Relaxed structures from a DFT study of the etch step SOCl2(g) → Cl (on 2 Zn) + SOCl (on 1 O and 1 Zn), with the surface's Zn-O formed, and Zn-O parted (SOCl2 breaking its S-Cl bond) on bare wurtzite ZnO(10-10)

They can include metastable forms, forms that only their symmetry keeps from distorting, and reference structures, such as a clean host or a free molecule. Many lattices were held, and may come from another functional. Learned potentials proposed many of the starting structures, and made any amorphous part.

A slab (2 Cl, 65 O, 1 S and 64 Zn atoms), relaxed in r2SCAN+rVV10 with the first 64 atoms held:
132
Lattice="12.9027 0 0 0 10.3924 0 0 0 27.5" pbc="T T F"
O 1.611 1.972 6
O 4.837 1.972 6
O 8.062 1.972 6
O 11.288 1.972 6
O 1.611 7.168 6
O 4.837 7.168 6
O 8.062 7.168 6
O 11.288 7.168 6
Zn 1.607 0.163 6.344
Zn 4.833 0.163 6.344
Zn 8.059 0.163 6.344
Zn 11.284 0.163 6.344
Zn 1.607 5.359 6.344
Zn 4.833 5.359 6.344
Zn 8.059 5.359 6.344
Zn 11.284 5.359 6.344
Zn 3.224 2.578 6.815
Zn 6.45 2.578 6.815
Zn 9.675 2.578 6.815
Zn 12.901 2.578 6.815
Zn 3.224 7.774 6.815
Zn 6.45 7.774 6.815
Zn 9.675 7.774 6.815
Zn 12.901 7.774 6.815
O 3.22 4.541 6.964
O 6.446 4.541 6.964
O 9.671 4.541 6.964
O 12.897 4.541 6.964
O 3.22 9.737 6.964
O 6.446 9.737 6.964
O 9.671 9.737 6.964
O 12.897 9.737 6.964
O 0.003 1.941 8.765
O 3.228 1.941 8.765
O 6.454 1.941 8.765
O 9.68 1.941 8.765
O 0.003 7.137 8.765
O 3.228 7.137 8.765
O 6.454 7.137 8.765
O 9.68 7.137 8.765
Zn -0.001 5.179 8.878
Zn 3.225 5.179 8.878
Zn 6.45 5.179 8.878
Zn 9.676 5.179 8.878
Zn -0.001 10.376 8.878
Zn 3.225 10.376 8.878
Zn 6.45 10.376 8.878
Zn 9.676 10.376 8.878
Zn 1.616 2.556 9.675
Zn 4.841 2.556 9.675
Zn 8.067 2.556 9.675
Zn 11.293 2.556 9.675
Zn 1.616 7.752 9.675
Zn 4.841 7.752 9.675
Zn 8.067 7.752 9.675
Zn 11.293 7.752 9.675
O 1.612 4.53 9.758
O 4.838 4.53 9.758
O 8.064 4.53 9.758
O 11.289 4.53 9.758
O 1.612 9.726 9.758
O 4.838 9.726 9.758
O 8.064 9.726 9.758
O 11.289 9.726 9.758
O 1.595 7.126 11.547
Zn 11.266 -0.001 11.623
O 4.849 1.949 11.552
O 1.593 1.955 11.554
O 8.044 1.951 11.598
O 11.332 1.978 11.609
Zn 4.871 5.145 11.631
Zn 11.302 5.14 11.648
Zn 1.588 5.165 11.611
O 4.849 7.119 11.562
O 8.067 7.128 11.564
O 11.31 7.121 11.571
Zn 1.616 10.382 11.62
Zn 4.872 10.374 11.624
Zn 8.053 5.144 11.652
Zn 8.051 10.363 11.65
Zn 3.212 7.754 12.427
Zn 9.688 7.775 12.443
Zn 3.219 2.58 12.455
Zn 9.678 2.582 12.472
O 3.205 4.558 12.518
Zn 0.018 7.79 12.471
Zn 6.455 7.777 12.462
O 3.236 9.705 12.455
O 12.893 9.753 12.503
Zn 0.06 2.57 12.584
Zn 6.412 2.556 12.555
O 6.451 4.525 12.58
O 9.682 4.546 12.557
O 0.028 4.551 12.617
O 6.45 9.743 12.589
O 9.677 9.742 12.555
O 3.24 1.884 14.238
Zn 3.361 5.223 14.33
O 3.176 7.18 14.338
Zn 3.369 10.304 14.331
O 9.695 1.955 14.4
O 6.463 7.077 14.359
O 9.673 7.126 14.361
O 0.053 7.223 14.392
Zn 12.815 10.327 14.395
O 0.082 1.948 14.507
O 6.342 1.976 14.492
Zn 9.651 5.152 14.508
Zn 12.827 5.27 14.455
Zn 9.664 10.374 14.51
Zn 6.431 0.005 14.56
Zn 6.441 5.093 14.55
Zn 8.029 2.701 15.023
Zn 11.332 2.743 15.046
Zn 4.848 7.874 14.983
Zn 8.047 7.948 14.976
Zn 11.276 7.934 15.004
O 1.637 9.952 15.231
Zn 4.646 2.673 15.348
O 4.791 4.567 15.344
O 11.299 4.577 15.305
Zn 1.64 8.039 15.273
O 4.842 9.682 15.342
O 8.059 9.759 15.33
O 11.277 9.755 15.337
O 8.071 4.525 15.353
Zn 1.738 1.687 15.51
O 1.656 4.837 15.543
O 1.765 6.859 16.935
S 1.938 5.382 16.963
Cl 3.125 2.16 17.219
Cl 0.208 4.702 17.972

A slab (2 Cl, 65 O, 1 S and 64 Zn atoms), relaxed in r2SCAN+rVV10 with the first 64 atoms held:
132
Lattice="12.9027 0 0 0 10.3924 0 0 0 27.5" pbc="T T F"
O 1.611 1.972 6
O 4.837 1.972 6
O 8.062 1.972 6
O 11.288 1.972 6
O 1.611 7.168 6
O 4.837 7.168 6
O 8.062 7.168 6
O 11.288 7.168 6
Zn 1.607 0.163 6.344
Zn 4.833 0.163 6.344
Zn 8.059 0.163 6.344
Zn 11.284 0.163 6.344
Zn 1.607 5.359 6.344
Zn 4.833 5.359 6.344
Zn 8.059 5.359 6.344
Zn 11.284 5.359 6.344
Zn 3.224 2.578 6.815
Zn 6.45 2.578 6.815
Zn 9.675 2.578 6.815
Zn 12.901 2.578 6.815
Zn 3.224 7.774 6.815
Zn 6.45 7.774 6.815
Zn 9.675 7.774 6.815
Zn 12.901 7.774 6.815
O 3.22 4.541 6.964
O 6.446 4.541 6.964
O 9.671 4.541 6.964
O 12.897 4.541 6.964
O 3.22 9.737 6.964
O 6.446 9.737 6.964
O 9.671 9.737 6.964
O 12.897 9.737 6.964
O 0.003 1.941 8.765
O 3.228 1.941 8.765
O 6.454 1.941 8.765
O 9.68 1.941 8.765
O 0.003 7.137 8.765
O 3.228 7.137 8.765
O 6.454 7.137 8.765
O 9.68 7.137 8.765
Zn -0.001 5.179 8.878
Zn 3.225 5.179 8.878
Zn 6.45 5.179 8.878
Zn 9.676 5.179 8.878
Zn -0.001 10.376 8.878
Zn 3.225 10.376 8.878
Zn 6.45 10.376 8.878
Zn 9.676 10.376 8.878
Zn 1.616 2.556 9.675
Zn 4.841 2.556 9.675
Zn 8.067 2.556 9.675
Zn 11.293 2.556 9.675
Zn 1.616 7.752 9.675
Zn 4.841 7.752 9.675
Zn 8.067 7.752 9.675
Zn 11.293 7.752 9.675
O 1.612 4.53 9.758
O 4.838 4.53 9.758
O 8.064 4.53 9.758
O 11.289 4.53 9.758
O 1.612 9.726 9.758
O 4.838 9.726 9.758
O 8.064 9.726 9.758
O 11.289 9.726 9.758
O 8.059 1.903 11.546
O 11.346 1.897 11.544
O 11.281 7.144 11.549
O 1.619 1.927 11.565
O 4.879 1.943 11.571
Zn 1.627 5.21 11.603
Zn 4.86 5.184 11.639
Zn 8.025 5.174 11.618
Zn 11.297 5.172 11.616
O 1.61 7.188 11.576
O 4.814 7.175 11.595
O 8.067 7.152 11.574
Zn 11.279 10.336 11.631
Zn 1.656 10.36 11.634
Zn 8.069 10.329 11.65
Zn 4.824 10.366 11.661
Zn 9.7 2.543 12.399
Zn 3.239 2.659 12.391
O 0.018 4.481 12.424
O 9.668 4.507 12.425
Zn 0.015 2.534 12.527
Zn 6.504 2.542 12.549
O 3.224 4.622 12.536
Zn 9.7 7.737 12.527
Zn 3.204 7.8 12.52
Zn 6.458 7.792 12.472
Zn 12.865 7.755 12.49
O 6.445 4.518 12.552
O 0.031 9.743 12.605
O 9.699 9.707 12.592
O 6.443 9.755 12.59
O 3.202 9.775 12.703
O 9.761 1.945 14.234
O 3.305 2.079 14.247
Zn 12.868 0.152 14.34
Zn 0.109 4.918 14.323
Zn 9.509 4.975 14.317
O 12.856 6.935 14.253
O 9.629 7.001 14.359
O 6.453 7.111 14.368
Zn 9.569 0.04 14.459
O 6.544 1.928 14.491
O 12.882 2.047 14.509
Zn 3.207 5.13 14.496
Zn 6.475 5.129 14.505
O 3.131 7.175 14.459
Zn 3.47 0.206 14.555
Zn 6.473 10.351 14.562
Zn 4.924 2.813 15.025
Zn 4.833 7.856 15.02
Zn 8.095 7.887 15.019
Zn 1.456 7.651 15.124
O 11.267 4.701 15.19
O 8.029 4.452 15.323
O 4.83 4.636 15.342
Zn 1.731 2.643 15.437
Zn 8.223 2.572 15.393
Zn 11.192 2.751 15.381
O 1.623 4.517 15.352
Zn 11.254 6.71 15.381
O 4.862 9.671 15.37
O 8.087 9.7 15.364
O 11.293 9.785 15.392
O 0.615 9.222 15.912
S 12.096 9.284 16.641
Cl 2.372 1.05 16.852
O 11.668 7.869 16.896
Cl 9.811 2.168 17.155

A slab (2 Cl, 65 O, 1 S and 64 Zn atoms), relaxed in r2SCAN+rVV10 with the first 64 atoms held:
132
Lattice="12.9027 0 0 0 10.3924 0 0 0 27.5" pbc="T T F"
O 1.611 1.972 6
O 4.837 1.972 6
O 8.062 1.972 6
O 11.288 1.972 6
O 1.611 7.168 6
O 4.837 7.168 6
O 8.062 7.168 6
O 11.288 7.168 6
Zn 1.607 0.163 6.344
Zn 4.833 0.163 6.344
Zn 8.059 0.163 6.344
Zn 11.284 0.163 6.344
Zn 1.607 5.359 6.344
Zn 4.833 5.359 6.344
Zn 8.059 5.359 6.344
Zn 11.284 5.359 6.344
Zn 3.224 2.578 6.815
Zn 6.45 2.578 6.815
Zn 9.675 2.578 6.815
Zn 12.901 2.578 6.815
Zn 3.224 7.774 6.815
Zn 6.45 7.774 6.815
Zn 9.675 7.774 6.815
Zn 12.901 7.774 6.815
O 3.22 4.541 6.964
O 6.446 4.541 6.964
O 9.671 4.541 6.964
O 12.897 4.541 6.964
O 3.22 9.737 6.964
O 6.446 9.737 6.964
O 9.671 9.737 6.964
O 12.897 9.737 6.964
O 0.003 1.941 8.765
O 3.228 1.941 8.765
O 6.454 1.941 8.765
O 9.68 1.941 8.765
O 0.003 7.137 8.765
O 3.228 7.137 8.765
O 6.454 7.137 8.765
O 9.68 7.137 8.765
Zn -0.001 5.179 8.878
Zn 3.225 5.179 8.878
Zn 6.45 5.179 8.878
Zn 9.676 5.179 8.878
Zn -0.001 10.376 8.878
Zn 3.225 10.376 8.878
Zn 6.45 10.376 8.878
Zn 9.676 10.376 8.878
Zn 1.616 2.556 9.675
Zn 4.841 2.556 9.675
Zn 8.067 2.556 9.675
Zn 11.293 2.556 9.675
Zn 1.616 7.752 9.675
Zn 4.841 7.752 9.675
Zn 8.067 7.752 9.675
Zn 11.293 7.752 9.675
O 1.612 4.53 9.758
O 4.838 4.53 9.758
O 8.064 4.53 9.758
O 11.289 4.53 9.758
O 1.612 9.726 9.758
O 4.838 9.726 9.758
O 8.064 9.726 9.758
O 11.289 9.726 9.758
O 1.627 1.935 11.56
O 4.847 1.938 11.565
O 8.081 1.936 11.562
O 11.308 1.937 11.562
Zn 4.856 5.15 11.647
Zn 1.637 5.155 11.64
Zn 8.082 5.151 11.646
Zn 11.3 5.155 11.639
O 1.634 7.131 11.56
O 4.858 7.127 11.562
O 8.081 7.128 11.562
O 11.306 7.131 11.561
Zn 1.632 10.354 11.644
Zn 4.855 10.355 11.644
Zn 8.083 10.353 11.645
Zn 11.309 10.356 11.645
Zn 6.466 2.577 12.446
Zn 0.02 7.782 12.436
Zn 3.247 7.775 12.449
Zn 6.47 7.781 12.444
Zn 9.694 7.779 12.445
Zn 0.02 2.582 12.466
Zn 3.23 2.583 12.461
Zn 9.699 2.58 12.452
O 0.015 4.545 12.538
O 3.241 4.544 12.568
O 6.469 4.538 12.566
O 9.694 4.542 12.569
O 0.018 9.741 12.564
O 3.243 9.736 12.563
O 6.468 9.741 12.563
O 9.694 9.738 12.562
O 0.024 7.137 14.35
O 3.248 1.947 14.367
O 6.462 1.943 14.366
O 9.671 1.94 14.358
O 0.011 1.964 14.359
O 3.235 7.134 14.365
O 6.472 7.139 14.359
O 9.701 7.135 14.36
Zn 0.019 0.003 14.51
Zn 0.022 5.162 14.462
Zn 3.214 5.163 14.521
Zn 6.472 5.176 14.513
Zn 9.711 5.167 14.516
Zn 3.254 10.374 14.508
Zn 6.469 10.368 14.517
Zn 9.692 10.368 14.515
Zn 11.275 2.713 15.05
Zn 4.855 2.783 14.976
Zn 8.069 2.771 14.987
Zn 4.854 7.947 14.982
Zn 1.627 7.979 14.966
Zn 8.088 7.953 14.98
Zn 11.317 7.965 14.962
Zn 1.639 2.7 15.101
O 1.604 4.556 15.347
O 4.849 4.591 15.341
O 8.089 4.581 15.346
O 11.331 4.572 15.345
O 1.633 9.784 15.341
O 4.857 9.757 15.344
O 8.081 9.762 15.342
O 11.312 9.771 15.333
O 11.519 2.416 17.291
Cl 1.446 2.031 17.589
S 12.598 3.302 17.686
Cl 12.479 3.446 19.738
